Calculated properties

Compound & Space group & Theory & Formation energy [eV per atom] \\
\hline
hexagonal La(CO3)F & P-62m & PBE0 & -2.86 \\
cubic perovskite TlMnCl3 & Pm-3m & r²SCAN+U & -1.47 \\